DFT results

With HSE06-D3(BJ)//r²SCAN+rVV10 with a ωB97M-V cluster correction, we obtain for the etch step (*O)SiF3 + Cl2(g) → *OCl + SiClF3(g) (Cl2 breaking the last Si-O back bond; once the site has reacted with 1 HF) on SiO2 (amorphous, OH surface density 4.1/nm²) (Si site, reactant r(Si-F) = 1.56, 1.57, 1.58 Å and r(Si-O) = 1.59 Å, rupture of the 1.59 Å bond, A_cell = 1.45 nm²) (remark: r2SCAN+rVV10 missed its lab check on barriers; a lower path may exist; one patch of a glass that a learned potential made; one site of one small amorphous model; the surface is metastable, as it has a lower form) an activation barrier relative to the adsorbed reactants of 3.85 eV, a transition state energy ETS referenced to the free reactants of 3.52 eV, a backward barrier from the surface-bound products of 2.37 eV and an overall activation energy (maximum energy rise from any state to any later state, desorption included) of 3.85 eV.